Formula; Case; Functional; Remark; Binding energy Eb of the cobalt 2p3/2 level with respect to the Fermi energy after calibration to one experimental line [eV]
bare Co(0001) surface; "surface Co atom (bonded to H and 9 Co, and to Si of the adsorbate; 0.1 Å above the adsorbate-free surface's top heavy atom; one of 6 alike) beside reacted trisilylamine (split into H8NSi3 (on Co) and H (on Co)), coverage 1.19 per nm²"; RPBE ΔSCF on r2SCAN+rVV10 geometries; "its lab check passed, but had no case like this; its calibration, in a metal, may not carry over; other products may be lower; about the mean of a spin-split line"; 778.35
clean CoSi2(111) surface with Si–Co–Si trilayer termination; "surface Co atom (bonded to 7 Si, and to Zr of the adsorbate; 0.6 Å below the adsorbate-free surface's top heavy atom; one of 3 alike) beside reacted ZrCl4 (split into Cl3Zr (on Co and Si) and Cl (on Co and Si)), coverage 0.91 per nm²"; RPBE ΔSCF on r2SCAN+rVV10 geometries; "its lab check passed, but had no case like this; its calibration, in a metal, may not carry over; other products may be lower"; 778.46